Simulation summary

Q: What does DFT-HSE06 give for Li2InGaTe4 in I-4 (remark: doubtful: it includes the strain energy of another functional's geometry)?
A: The formation energy is -0.8 eV/atom.

Q: What does DFT-HSE06 give for Be₂RaAsP in Cmcm?
A: The formation energy is -0.7 eV/atom.

Task: estimate the MS0 result for copper thiophosphate in I4̄2m.
Answer: formation energy -0.3 eV/atom

Q: What does RPA@r²SCAN give for strontium oxide in P6₃/mmc (initialized in the P63/mmc phase)?
A: The formation energy is -2.9 eV/atom.
Measurements on SrO (Fm-3m) find a formation enthalpy of -592 kJ/mol (298 K).